Computed values

According to DD-PBE0 on HSE06 geometries, Al_Si–Vac_Si in Si (charge -1, spin 1, about D3d symmetry, nucleus: Si with 4 Si at 2.35 to 2.36 Å, 3.96 Å from the atom with the most spin, mean of 12 alike) (remark: the ground state is unsure; the isotropic part lacks core polarization) has an A_iso(²⁹Si) of -3.74 MHz and an anisotropic ²⁹Si hyperfine constant b (A∥ = a + 2b) of -1.44 MHz.